According to GGA-PBEsol, GaAlP2 (space group Cm) (biaxially strained by +1.6% in the (001) plane, cell otherwise fixed) has a lowest optical phonon frequency at Γ (imaginary shown as negative) of 85.93 cm^-1, an average electronic part of the relative permittivity of 9.585 and a n_∞ (orientational average) of 3.096.

According to vdW-DF-C09, NiCu2 (space group Fm-3m) (remark: without LO-TO splitting) has a highest-frequency Γ mode without LO–TO splitting of 301 cm^-1.

According to PBE+D3(BJ), Sn2ZrS6 (space group P-3m1) (with the lattice vectors of Sn2PtS6) (remark: doubtful) has an average electronic part of the relative permittivity of 9.843 and a n_∞ (orientational average) of 3.137.

At the PBE+D3(BJ) level, NbPF (space group P-6m2) (remark: doubtful) shows a lattice parameter c of 12.75 Å.

According to HSE06@PBE, Sr2BN2I (space group R-3m) has a calculated E_gap of 3.60 eV.

According to GGA-PBEsol, ZrTi4N5 (space group I4/m) (uniaxial strain ∥ [100]: -3%) has a lattice parameter c of 4.319 Å, a crystal density of 6.049 g/cm³, a mean nearest-neighbour distance of 2.064 Å, a smallest first-neighbour distance of nitrogen of 2.019 Å, a largest N–ligand distance in the first coordination shell of 2.202 Å and a mean strain normal to the load axis of 0.658 %.

According to PBE+D3(BJ), 2H-tin(IV) sulfide has a calculated min. direct gap of 1.738 eV. Experimentally, it has a smallest direct gap of 2.88 eV (CdI2 type (C6), direct transition, optical absorption).

At the GW (G0W0@PBEsol) level, GaBP2 (space group P3m1) (+2% equibiaxial strain in (0001)) shows a calculated min. direct gap of 1.530 eV.